Calculated properties

[G0W0@ωB97X-D3(BJ)//ωB97X-D3(BJ)] gaseous SnCl3(O2CH), name: trichloro(formato)tin (remark: not checked against measurements): EB of occupied level 2 (numbered from the HOMO, degenerate levels grouped) = 12.3 eV, EB of occupied level 3 (numbered from the HOMO, degenerate levels grouped) = 12.4 eV, EB of occupied level 4 (numbered from the HOMO, degenerate levels grouped) = 12.5 eV, EB of occupied level 5 (numbered from the HOMO, degenerate levels grouped) = 12.7 eV, EB of occupied level 6 (numbered from the HOMO, degenerate levels grouped) = 13.1 eV, EB of occupied level 7 (numbered from the HOMO, degenerate levels grouped) = 13.8 eV